Calculated properties

| Formula | Symmetry | Case | Theory | Remark | Result |
|---|---|---|---|---|---|
| α-cristobalite SiO₂(101) with a surface fluorine density of 4.9 nm⁻² | - | etch step (*O)2SiF2 + ClF3(g) → (*O)SiF3 + *OClF2 (ClF3 breaking the Si-O back bond; once the site has reacted with 1 HF), cell area 1.63 nm² | HSE06-D3(BJ)//r²SCAN+rVV10 with a CCSD(T) cluster correction | r2SCAN+rVV10 missed its lab check on barriers; a lower path may exist | activation barrier (from the adsorbed state) 1.07 eV; transition-state energy (relative to the separated reactants) 0.80 eV; reverse barrier 1.02 eV |
| reaction chd* → cyclo[CH2CHCHCHCHCH]* + H* on Ir(111) precovered with 1.9 (MeCp) per nm² | - | 1.61 nm² cell, chd: 1,3-cyclohexadiene | RPBE//rev-vdW-DF2 | the clean surface's cell may differ in width | energy of the transition state less that on the clean surface, both relative to the gas 0.95 eV |
| monolayer SnSSe on monolayer GaSe, S-Sn-Se from the bottom, in AbbA CaB stacking | - | site order bottom to top, uppercase = anion, coherently strained layers | DFT (LDA) | not checked against measurements | valence band maximum relative to the vacuum above -5.650 eV; conduction band minimum relative to the vacuum above -5.353 eV |
| HfSiO₄ (hafnium orthosilicate) | I4₁/amd, tetragonal | F–F complex (FO–FO), charge +1, spin 1/2, about C2 symmetry, nucleus: O with 1 Si at 1.63 Å and 2 Hf at 2.19 to 2.24 Å, 1.63 Å from the atom with the most spin, mean of 2 alike | hybrid DFT (HSE06) | this charge is never the stable one | isotropic ¹⁷O hyperfine coupling a -38.3 MHz; axial ¹⁷O hyperfine coupling b (A∥ = a + 2b) -6.67 MHz; net spin on the atom (in its Voronoi cell) 0.040 electrons; net s spin on the atom (in its PAW sphere) 0.004 electrons; net p spin on the atom (in its PAW sphere) 0.028 electrons |
| HfC (hafnium monocarbide) | Fm-3m, cubic | vacancy-mediated migration of Sn, replacing hafnium, with a hafnium-site vacancy as its partner | PBEsol on r²SCAN geometries | not checked against measurements; a lower resting form isn't counted | solute-vacancy binding energy (positive if they attract) 1.51 eV |
| O vacancy capturing one H in amorphous In-Sc-O (In:Sc = 5:1) | - | average over sites, Fermi energy at the conduction band bottom, with respect to ½O₂ and ½H₂ | HSE06 (relaxed in HSE06) | a learned potential made the glass; not checked against measurements; some of its traps are shallow in r2SCAN, and may ionise in a larger cell; at some sites another trap is over 1 eV lower | formation energy (charge -1) 4.81 eV |
| Si₂=N• dangling bond with added F near the polar-face Si₃N₄/GaN interface | - | amorphous Si₃N₄ on GaN(0001) (Ga face), interface no. 1, 5.4 Å from the interface into the Si₃N₄ | hybrid DFT (HSE06) | one site in one model; the site was built around H, so may be tight; a lower structure may be missing; the passivant doesn't stay bonded at the defect; the defect moves or rebonds away from this site; not checked against measurements | binding energy (positive if bound) relative to interstitial F 4.7 Å into the amorphous Si3N4 (Fermi level at mid-gap of GaN) 0.17 eV; binding energy (positive if bound) relative to interstitial F 4.7 Å into the amorphous Si3N4 (Fermi level at the CBM of GaN) -0.68 eV |
| Co | Fm-3m | Ru-O pair (Ru on Co's site and interstitial O), 108-site supercell, 3.97 Å apart, sharing 1 host neighbour, O beside 6 Co, parallel moments | DFT (r2SCAN) | - | shortest O-Co distance 1.92 Å |
| bare monoclinic HfO2(-111) | - | surface Hf atom (bonded to 6 O, and to O of the adsorbate; 1.4 Å below the adsorbate-free surface's top heavy atom) beside adsorbed atomic O, coverage 0.76 per nm² | PBEsol ΔSCF on r²SCAN+rVV10 geometries | its lab check passed, but had no case like this; its calibration, in a metal, may not carry over; less sure for a transition metal in a compound | core-level Hf 4f7/2 binding energy (from the vacuum level of the adsorbate-free surface, calibrated to one measured line) 21.51 eV |
| rupture of the Zr–O linkage of Zr(OH)₃–OSi(OH)₃ (a molecular model of zirconium silicate) on reaction with H₃PO₄ in water | - | 3 additional explicit H₂O, etchant at 1 mol L⁻¹, path starting with binding of the new group at the metal center | ωB97M-V/SMD//B3LYP-D4 | this method missed its lab check; the metal has fewer neighbors than in many solids, so may react far more easily than its film; the metal may hold too few waters; ωB97M-V's barriers on metals are below measured ones; forms with a further bridge, which can be much lower, were left out | log10 of the Eyring rate per bond in s⁻¹ (25 °C, 1 mol/L of etchant) 4.5 |
| wurtzite AlN | P63mc | Hf on Al's site next to Zn on Al's site, charge -1, spin 1/2, about Cs symmetry, nucleus: Hf with 5 N at 2.04 to 2.90 Å, part of the defect and with the most spin | DD-PBE0 on HSE06 geometries | - | net spin on the atom (in its Voronoi cell) 0.324 electrons |
| O/Pd(111) with 1.3 O atoms nm⁻² adsorbed on the originally clean surface | - | removal of one surface atom as Pd(g), 0.79 nm² supercell | rev-vdW-DF2//r²SCAN+rVV10 | not checked against measurements; an upper bound; its electronic state is in doubt; r2SCAN+rVV10's magnetism here may be an artefact | removal energy (at the easiest site found, with any ligands taken from the surface) 5.21 eV |
| Al₃Ir | P6₃/mmc, hexagonal | free-standing [0001] nanowire (d = 0.45 nm), 8 atoms per unit cell, composition Al₆Ir₂ | PBEsol on rescaled r²SCAN geometries | not checked against measurements; partly reconstructed from the ideal cut; run without spin, though it may be magnetic | excess energy over the bulk crystal (0 K) 1.633 eV/atom; excess energy per nominal surface area (0 K) 1.92 J/m² |
| amorphous indium zinc oxide with an atomic In:Zn ratio of 1:5 | - | Zn atom (bonded to 3 O; to 4 O without the defect; 3.88 Å from the defect) at an O vacancy holding one H (charge -1; as H on metal; the missing O was bonded to 4 Zn; nearest metals Zn at 1.9 Å, Zn at 1.9 Å, Zn at 2.0 Å, Zn at 2.5 Å and In at 3.0 Å) | LAK on r²SCAN geometries | such values missed their lab check; a learned potential made the glass; it may ionize in a larger cell; metals trap two of the electrons, and in HSE06 such forms are almost never as stable as charge +1 | quadrupole coupling C_Q of ⁶⁷Zn -46.3 MHz |
| aqueous oxidation of the Si-Si bond of SiH2(OH)-SiH2BH3⁻ (a cluster model of boron-doped silicon) by peracetic acid | - | 3 further explicit waters, etchant at 1 mol/L, a second alternative to the lowest path found, one-step oxidation | r²SCAN-D4/SMD//B3LYP-D4 | this method missed its lab check | Gibbs energy barrier at 25 °C (largest rise from the reactants or any minimum reached first) 49.1 kJ/mol |
| amorphous Y2O3 | - | one N2 molecule, at one cell's bottleneck, in a ring of 4 Y and 4 O atoms, centred 1.91 Å from the nearest atom of the undisturbed glass, closest contact N to O 2.32 Å | r²SCAN+rVV10 | not checked against measurements; a learned potential made the glass | barrier to permeation (highest point of the easiest path through the glass, relative to the free gas) 2.48 eV; barrier to diffusion (highest point of the easiest path through the glass, relative to the lowest site) 2.39 eV; zero-point correction to the barrier to permeation 0.06 eV |
| ZnO (zinc(II) oxide) | - | Ag–Al complex (AgZn–AlZn), charge +1, spin 1/2, about C1 symmetry, nucleus: Al with 4 O at 1.75 to 1.79 Å, part of the defect, 3.46 Å from the atom with the most spin | hybrid DFT (HSE06) | - | quadrupole coupling eQVzz/h of ²⁷Al -3.15 MHz; field-gradient asymmetry η 0.50; net spin on the atom (in its Voronoi cell) 0.000 electrons |
| metathesis reaction PtF₆ + BCl₃ → PtClF₅ + BCl₂F in the gas phase | - | - | ωB97M-V//ωB97X-D3(BJ) | - | Eckart tunneling factor at the highest transition state (100 °C) 1; Eckart tunneling factor at the highest transition state (200 °C) 1; Eckart tunneling factor at the highest transition state (300 °C) 1; Eckart tunneling factor at the highest transition state (400 °C) 1 |
| CF₃ on amorphous Al₂O₃ with 7.2 OH/nm² | - | molecular adsorption, coverage 0.90 nm⁻² | ωB97M-V//r²SCAN+rVV10 | not checked against measurements; one small patch, and a learned potential made the glass; the surface is metastable, as it has a lower form | adsorption energy (negative if bound) -0.38 eV |
| first intermediate in the aqueous cleavage of the Si-As bond of SiH2(OH)-AsH2 (a cluster model of arsenic-doped silicon) by NH2O⁻ | - | 3 further explicit waters, etchant at 1 mol/L, associative path; at this point: adduct | ωB97M-V/SMD//B3LYP-D4 | - | Si-As Wiberg bond order (bond to the leaving group) 0.88; intrinsic atomic orbital charge on the central Si 1.00 e; intrinsic atomic orbital charge on the leaving As -0.19 e |
| free-standing (001) slab of monoclinic (P21/c) HfO₂ with 6 cation layers | - | Nd-doped on Hf sites in a 2×1 cell, 2 Nd and 1 O vacancy per 53 Å² cell, bare, dopants in the outermost cation layer | one-shot HSE06 on r²SCAN+rVV10 orbitals and geometries | not checked against measurements; includes a lasting rearrangement of the host; the k-mesh can miss a band edge; 4f levels left out | ionisation energy (face near the dopants) 6.60 eV; ionisation energy (far face) 8.16 eV; electron affinity (face near the dopants) 1.68 eV; electron affinity (far face) 3.24 eV; calculated band gap (counting any surface states) 4.92 eV |
| the reactant complex of the gas-phase protolysis Ta(CH3O)Br4 + CH3OH → Ta(CH3O)2Br3 + HBr | - | singlet | ωB97M-V//ωB97X-D3(BJ) | not checked against measurements | enthalpy at 298 K relative to the separated reactants -96.4 kJ/mol |
| Sb on Se's site in free-standing monolayer 1T-SnSe2 | - | - | hybrid DFT (HSE06) | a charge is only barely stable; such values missed their lab check | transition level above valence band (+1/-1) 1.29 eV; transition level below conduction band (+1/-1) 0.23 eV; transition level relative to the vacuum level (+1/-1) -5.29 eV |
| ordered In₀.₂₅Al₀.₇₅As | P-43m, cubic | Ni incorporated on the In sublattice (NiIn), ordered compound, μ_i set to the pure elements | r²SCAN with HSE06 band edges | not checked against measurements | formation energy with Fermi level in mid gap 1.58 eV; most stable charge with Fermi level in mid gap -1 e |
| H-terminated Si₀.₅Ge₀.₅(100)-(2×1), one H per dimer atom, with Cl replacing H at 4.9 nm⁻² | - | recoil ejection of GeCl from the surface, kick along the outward normal to the group GeCl as a whole, which has 2 Ge-Si and 1 Ge-Ge bonds to the surface and whose Ge lies 2.10 Å below the highest atom, 1.22 nm² cell at 0 K, one trajectory after a recoil of 7.221 eV | r²SCAN molecular dynamics | - | gain in potential energy (at 16.19 fs) 0.93 eV; gain in potential energy (at 31.59 fs) 2.42 eV; gain in potential energy (at 51.39 fs) 3.78 eV; gain in potential energy (at 75.59 fs) 4.42 eV; gain in potential energy (at 104.19 fs) 4.74 eV; gain in potential energy (at 139.39 fs) 5.31 eV |
| anatase TiO2 | I41/amd | N on O's site, net spin 2 μB at charge +3 and 1 μB at charge +2, in a metastable form at charge +3 | HISS | one charge is never the lowest (negative U) | mass-weighted displacement ΔQ between the charge states (+3/+2) 4.80 amu^½ Å; largest displacement of an atom between the charge states (+3/+2) 0.79 Å |
| AlH2(N(CH3)2) adsorbed on Al-terminated D023-ZrAl3(110) | - | - | optB88-vdW//rev-vdW-DF2 | the same calculation in rev-vdW-DF2 missed its lab check on binding energies | harmonic free energy of adsorption at 10 Pa (200 °C) -1.09 eV; harmonic free energy of adsorption at 10 Pa (300 °C) -0.81 eV; harmonic free energy of adsorption at 10 Pa (400 °C) -0.54 eV |
| perovskite BaTiO3 with 4 K for Ba and 4 Ta for Ti in 8 formula units | - | one quasi-random cell, stress-free | DFT (LDA) | not checked against measurements | energy relative to 0.5 perovskite BaTiO3 + 0.5 perovskite KTaO3 71.0 meV per formula unit |
| wurtzite GaN | P63mc | Mg on Ga's site next to Si on Ga's site, charge 0, C1 symmetry, local vibrational mode: the 2nd highest of 9, mainly a stretch of N-Si | DFT (r2SCAN) | may lie within the host's longitudinal optical band | share of the mode's kinetic energy (on an N 1.78 Å from the defect's Si) 0.58; share of the mode's kinetic energy (on the defect's Si) 0.15; share of the mode's kinetic energy (on an N 1.79 Å from the defect's Si, the higher in share of 2 such) 0.02; share of the mode's kinetic energy (on an N 1.79 Å from the defect's Si, the lower in share of 2 such) 0.02 |
| aqueous conversion of [Ge(H3SiO4)2(OH)3]⁻ (trigonal bipyramidal, singlet, ligand bound by 2 O, protonated at O ×6) to [Ge(H2SiO4)(H3SiO4)(OH)2]⁻ (tetrahedral, singlet, ligand bound by 2 O, protonated at O ×5) | - | balanced by liquid water; ligand, in any protonation state: silicate | ωB97M-V/SMD//B3LYP-D4 with no outer waters | not checked against measurements | standard Gibbs energy change at 25 °C 5.0 kJ/mol |
| amorphous In-Ga oxide (In:Ga = 1:2) | - | Ga atom (bonded to 5 O; 3.33 Å from the defect) (the higher in coupling of 2 such) at interstitial H (charge +1; as a hydroxyl; nearest metals Ga at 2.3 Å, Ga at 2.5 Å, Ga at 2.6 Å, In at 2.8 Å and In at 2.9 Å) | LAK on r²SCAN geometries | such values missed their lab check; a learned potential made the glass | quadrupole coupling C_Q of ⁷¹Ga -9.3 MHz |
| low-density amorphous structure of InGaZnO₄ at 5.53 grams per cubic centimetre | - | O atom (neighbours Ga at 1.87 Å (which has 4 O), Zn at 1.96 Å (4 O), Zn at 2.02 Å (4 O), Zn at 2.07 Å (4 O)), pristine, quenched model 7, 1 eV broadening, energies calibrated against the measured ZnO peak | LAK with a full core hole on r²SCAN geometries | not checked against measurements; a learned potential made the glass | peak cross-section of the O K-edge absorption (1st of 2 peaks) 1.24 Mb; peak cross-section of the O K-edge absorption (2nd of 2 peaks) 0.42 Mb |